monoclinic CsTlIn2Cl4 (P2/m, no. 10) by PET-OMat-S (machine-learned potential) -> bulk modulus B 17 GPa
monoclinic BaN3Cl (P21/m, no. 11) by LAK -> atomic volume 19.7 A^3/atom
tetragonal Y4LaAl5 (P4/mmm, no. 123) by PET-OMat-S (machine-learned potential) -> atomic volume 24.1 A^3/atom
gray antimony (Sb), -0.5% biaxial strain in the (11-20) plane by DFT (r2SCAN) (remark: doubtful: the k-mesh, or the interpolation on it, may be too coarse) -> N(E) within ~0.2 eV of EF 0.052 states/eV per atom
VWO2 (R-3m) by SevenNet-l3i5 (machine-learned potential) (remark: without LO-TO splitting) -> maximum zone-center phonon frequency (no LO-TO splitting) 1267 cm-1
ScAuIn (F-43m) by PET-OMAD-S (machine-learned potential) -> atomic volume 22.4 A^3/atom
orthorhombic Ga3PAsBi (Imm2, no. 44) by MS-PBEl -> formation enthalpy -0.16 eV per atom
orthorhombic Cs2H2FCl3 (Fmm2, no. 42), -1.2% uniaxial strain along [100] by hybrid DFT (HSE06) -> theoretical minimum direct band gap 6.187 eV